Calculated properties

Ba2TaN3 (C2/c, #15); r2SCAN; volumetric mass density 6.79 g/cm3; ΔE vs. competing phases -256 meV/atom; cohesive energy E_c 5.72 eV atom⁻¹
BiNi7S16 (R-3, #148); r2SCAN; volumetric mass density 4.73 g/cm3; ΔE vs. competing phases 89 meV/atom; cohesive energy E_c 3.75 eV atom⁻¹
TbPt2CuGa2 (Cmmm, #65); r2SCAN; volumetric mass density 12.33 g/cm3; ΔE vs. competing phases 68 meV/atom; Fermi-level density of states 0.53 per eV per atom
Mn3FeCo4 (P4/mmm, #123); OFR2; volumetric mass density 8.42 g/cm3; Fermi-level density of states 0.65 per eV per atom